First-principles data

Q: What does DFT-PBEsol give for a sheet of PbBr₂?
A: The mean distance to the nearest neighbour is 3.027 Å, the height between the outermost atoms is 3.335 Å, the lattice constant a is 4.376 Å and the mean distance from the Br site to its 3 nearest neighbours is 3.027 Å.